Simulation summary

MoCl5(g) + 5/2 H2O(g) → Mo(s) + 5/4 O2(g) + 5 HCl(g) by r²SCAN+rVV10//rev-vdW-DF2 (remark: this method missed its lab check, putting depositions too far uphill) => reaction energy (electronic) 6.98 eV, reaction Gibbs energy at 200 °C with all gaseous species at partial pressures of 1 bar 4.89 eV, reaction Gibbs energy at 300 °C with all gaseous species at partial pressures of 1 bar 4.55 eV, reaction Gibbs energy at 400 °C with all gaseous species at partial pressures of 1 bar 4.20 eV
reaction Ru(C2H5)Cp(CO)2(g) + 2 CH3OH(g) → Ru(s) + 7/2 C2H4(g) + 2 HCHO(g) + 2 CO(g) by RPBE//rev-vdW-DF2 (remark: this method missed its lab check, putting depositions too far uphill) => reaction energy (electronic) 3.98 eV, reaction Gibbs energy at 200 °C with all gaseous species at partial pressures of 1 bar 0.19 eV, reaction Gibbs energy at 300 °C with all gaseous species at partial pressures of 1 bar -0.50 eV, reaction Gibbs energy at 400 °C with all gaseous species at partial pressures of 1 bar -1.17 eV